When chlorine substituting for carbon (Cl_{C}) in β-SiC (in the q = +1 charge state) is calculated with r2SCAN meta-GGA, the displacement of Cl from the lattice site is 0.00 Å.